Calculated properties

TiVMnFe in P4mm, no. 99 was studied in DFT-PBEsol (remark: doubtful), where its density of states N(E) averaged over approximately E_F ± 0.2 eV equals 0.285 states/eV per atom.

Within DFT-PBE, the (001) surface of TiGeSi in C2/c (8.6 Å film) is found to have a density of states N(E) averaged over approximately E_F ± 0.2 eV of 0.860 states/eV per atom.

The (010) surface of FeNbO4 in Cmmm, no. 65 (10.1 Å thick film) was studied in DFT-PBEsol (remark: not the ground state; doubtful), where its density of states N(E) averaged over approximately E_F ± 0.2 eV equals 0.408 states/eV per atom.

The (11-20) surface of AuAg3 in R-3m, no. 166 (8.6 Å thick film) was studied in DFT-PBEsol (remark: doubtful), where its density of states N(E) averaged over approximately E_F ± 0.2 eV equals 0.316 states/eV per atom.